| formula | space group | functional | remark | enthalpy of formation [eV/atom] |
|---|---|---|---|---|
| Li2CoCrO4 | #12 | DFT-PBEsol | - | -1.86 |
| Cs2AgRhCl6 | #225 | PET-OMat-S (machine-learned potential) | - | -1.33 |
| C3H5AuFAs | #11 | r²SCAN+D3(BJ) | - | 0.01 |
| Hf3VS2Se6 | #156 | DFT (LDA) | doubtful: it includes the strain energy of another functional's geometry | -1.26 |